Simulation summary

## ordered NbAs0.25P0.75 (space group C2), +1.5% (001) biaxial strain
HSE12s results
computed band gap: 0.00 eV

## Fe1 Li1 O6 Ti2 (space group R3)
DFT-PBEsol results
remark: not the ground state
bulk modulus B: 156 GPa